Simulation summary

hybrid DFT (HSE06) gives tetragonal (P42/nmc) HfO2:Cd with Cd at a cation-site fraction of 3.12% and compensating V_O at an O-site fraction of 1.56% (fully relaxed, single Hf31CdO63 SQS) (remark: not checked against measurements; the tetragonal cell is distorted, and is tetragonal only on average; the cell is held, and may deform if free) a mean optical dielectric constant of 4.39.
HSE06 on r2SCAN geometries predicts that an O atom (neighbours Ga at 1.86 Å (which has 4 O), Zn at 1.96 Å (4 O), Zn at 2.00 Å (4 O), Zn at 2.24 Å (4 O); 2.81 Å from the defect) at interstitial H (charge -1; as H on metal; nearest metals Zn at 1.6 Å, Ga at 2.0 Å, Zn at 3.0 Å, Zn at 3.1 Å and In at 3.2 Å) in InGaZnO4 (amorphous, low density, 5.53 g/cm³) (remark: such values missed their lab check; a learned potential made the glass; usually not the lowest form at this charge) has a ¹⁷O quadrupole coupling constant (C_Q) of -2.58 MHz and an asymmetry parameter of the nuclear quadrupole interaction of 0.57.
r2SCAN+rVV10 gives Me2AlCl on bare Au(111) (molecular adsorption, coverage 0.86 nm⁻²) (remark: the real surface's reconstruction is left out) an E_def,surf of 0.02 eV, an adsorbate strain energy (distortion/interaction analysis) of 0.52 eV, an adsorbate-surface interaction energy relative to the deformed fragments of -1.63 eV and an Ec^nl contribution to E_ads of -0.52 eV.
RPBE//r2SCAN+rVV10 gives the reaction O-MoCl4* + AlEt3 → O-MoEtCl3* + AlEt2Cl (ligand swap with a co-reactant; following O-H* + MoCl5 → O-MoCl4* + HCl; the grafted Mo is bonded to one O of the surface) on α-cristobalite SiO2(101) surface with a single-silanol density of 4.9 nm⁻² (periodic surface cell, 1.63 nm²) (remark: not checked against measurements) an adsorption energy before reaction (negative if bound) of 0.33 eV, an energy of reaction between isolated reactants and isolated products of -0.65 eV, an E(separated products, best site found) − E(separated reactants) of -0.73 eV, an energy change from separated reactants to products still adsorbed on the surface of -0.49 eV and an energy needed to release the adsorbed product into the gas phase of -0.16 eV.
HSE06 (relaxed in HSE06) predicts that interstitial oxygen in amorphous indium gallium zinc oxide (In:Ga:Zn = 3:2:1) (at a site where it rests at charge 0 as a peroxide ion, with O bonded to In at 2.13 Å, and O bonded to In at 2.26 Å, In at 2.36 Å, In at 2.37 Å) (remark: a learned potential made the glass; not checked against measurements, and a related check on crystals missed; the RPA puts such levels lower in energy; one site in one model) has a (0/2-) CTL below the CBM of 0.65 eV.
r2SCAN+rVV10 predicts that the etch step (*Si)Ge(OH)3 + HF(g) → *SiH + GeF(OH)3(g) (HF breaking the last Ge-Si back bond) on H-covered Si(111) with one adatom bound to each topmost Si (supercell cross-section 1.15 nm²) has a ZPE correction to the activation energy from the adsorbed state of -0.12 eV, a transition-state ZPVE relative to that of the separated reactants of -0.03 eV, a zero-point contribution to the adsorption energy of the reactant of 0.1 eV and a ZPE(separated products) − ZPE(separated reactants) of -0.01 eV.
DFT (r2SCAN) gives an O atom (bonded to 3 In and 1 Ga; to 2 In and 1 Ga without the defect; 2.70 Å from the defect) at an O vacancy (charge +2; the missing O was bonded to 4 In and 1 Ga; nearest metals Ga at 2.2 Å, In at 2.2 Å, In at 2.4 Å, In at 2.5 Å and In at 2.6 Å) in amorphous ternary oxide containing indium and gallium in a mole ratio of 3 to 1 (remark: not checked against measurements; a learned potential made the glass; includes a lasting rearrangement of the glass; without the cell's charged background, about 0.2 eV higher per unit of positive charge; with the core hole its sign may differ) an initial-state O 1s core-level binding energy shift relative to the O average in the defect-free film of 0.63 eV and an initial-state O 1s core-level shift (CLS) from the same atom's binding energy in the pristine structure of 0.39 eV.
RPBE//rev-vdW-DF2 gives the elementary step CHNH* + * → CNH* + H* on Ir(111) an activation energy from the adsorbed reactant of 0.99 eV.
G0W0 from r2SCAN + r2SCAN+rVV10 relaxation energies predicts that Ru substituting for As (Ru_As) in monoclinic As2Te3 (4i site, CN = 6 (Te), mean d = 2.87 Å) (remark: spin-orbit coupling matters here, and is left out; less sure for a partly filled d or f shell; not converged with the cell's size; not checked against measurements) has a (0/1-) CTL above the VBM of 0.32 eV.
hybrid DFT (HSE06) gives Mg substituting for Zr (Mg_Zr) in HfZrO4 in Cmmm (Δμi = 0 for all elements, relative to the elemental phases) (remark: a hybrid suits this metal reservoir poorly; not checked against measurements) a formation energy (EF = Eg/2) of 4.21 eV, a most stable charge state with the Fermi level at midgap of -2 e and a formation energy in the -2 charge state with the Fermi level at the valence band maximum of 9.53 eV.
DFT (r2SCAN) predicts that an O atom (bonded to 3 Ga; 2.72 Å from the defect) at an O vacancy holding one H (charge +1; as H on metal; the missing O was bonded to 3 Ga; nearest metals Ga at 1.7 Å, Ga at 1.9 Å, Ga at 2.1 Å, Ga at 3.3 Å and Ga at 3.4 Å) in amorphous form of Ga2O3 (remark: not checked against measurements; a learned potential made the glass; without the cell's charged background, about 0.2 eV higher per unit of positive charge; with the core hole its sign may differ) has an initial-state O 1s core-level binding energy shift relative to the O average in the defect-free film of 0.10 eV and an initial-state O 1s core-level shift (CLS) from the same atom's binding energy in the pristine structure of -0.16 eV.
optB88-vdW//rev-vdW-DF2 predicts that the elementary step SiCl(CH3)3* + * → Si(CH3)3* + Cl* on W(110) (remark: not checked against measurements) has an energy change of the surface reaction, each species adsorbed on its own of -1.29 eV.
r2SCAN-D4//ωB97X-D3(BJ) gives gaseous Rh(C5Me5)⁻ (quartet, anion of: (pentamethylcyclopentadienyl)rhodium) (remark: the doublet is spin-contaminated, so the true gap may differ much) an Eel(doublet) − Eel(quartet) of 0.42 eV.
transition-state theory on rev-vdW-DF2//r2SCAN+rVV10 predicts that the reaction [C6H6N]* + Ru(tmm)(CO)3 → [C6H6N]Ru(tmm)(CO)2* + CO (Ru(tmm)(CO)3 = tricarbonyl(trimethylenemethane)ruthenium) at a full inhibitor layer of aniline (bound by aniline + OH* → C6H6N* + H2O; 3.8 per nm²) on disordered RuO2 layer on Ru(0001), with 3.8 OH per nm² (a model of ruthenium's native oxide) (1.57 nm² cell, gas at 10 Pa) (remark: not checked against measurements; from a constrained structure, not a true saddle; its electronic state is in doubt; one patch of a glass that a learned potential made; with estimated vibrations) has an Arrhenius parameter Ea for the rate constant from the adsorbed state at 250 °C of 3.63 eV, a log k (base 10, k in s⁻¹) for the surface reaction from the adsorbed state at 250 °C of -22.6 and a log10 of the reaction probability at 250 °C of -37.4.
DFT-PBEsol gives Mg_4 cluster on bare TaN(100) with a distorted cubic structure of the substrate (most stable flat-lying geometry) (remark: a soft, vacancy-free slab, unlike the real crystal) a minimum intra-cluster Mg-Mg bond length of 3.05 angstrom, a shortest adsorbate–N(surface) distance of 2.15 angstrom, a net Hirshfeld spin moment of the cluster of 0.0 μ_B and an energy to detach the cluster from the support with its shape held frozen (positive if bound) of 6.02 eV.
HSE06-D3(BJ)//r2SCAN+rVV10 gives an inhibitor layer of aniline (bound by aniline + OH* → C6H6N* + H2O) on (0001) facet of wurtzite-type ZnO bearing 5.6 bridging hydroxyl (OH) groups per square nanometer (simulation cell cross-section 1.44 nm²) (remark: r2SCAN+rVV10 missed its lab check on layers' densities and losses; the full layer is unfavourable at 200 °C and 100 Pa) a reaction energy per added molecule from 4.2 to 4.9 per nm² of 0.33 eV and a reaction energy per added molecule from 4.9 to 5.5 per nm² of 1.33 eV.